DFT results

## α-cristobalite SiO2(101) surface with 4.9 single silanol groups per nm², band of the Si-O stretch of O bonded to Si and Zn (one mode per cell) at the reacting site after the step O-SiMe3* + ZnEt2 → O-ZnEt* + SiMe3Et (earlier: SiMe3(NMe2) binds at O-H and loses NMe2 as HNMe2), 1.6 nm² per periodic cell
DFT-PBEsol results
remark: not checked against measurements; the product may have lower forms
IR band intensity per simulation cell (electric field along the surface normal): 170 km/mol